Computed values

DFT (PBEsol) predicts that W-site Zr impurity at the mixed dislocation (b = 1/2⟨111⟩, character angle 71°) in wolfram (Im-3m) (dislocation with b = 1/2⟨111⟩ lying along ⟨111⟩ in the (110) slip plane, defect–image distance 8.2 Å along the line) has a dNN(Zr) at the dislocation core of 2.76 Å, a Löwdin charge on Zr at the dislocation core of 0.00 e, a distance of the lowest-energy site from the dislocation core centre of 2.4 Å and a percentage excess in Voronoi volume at its preferred site in the pristine core of 13.0 %.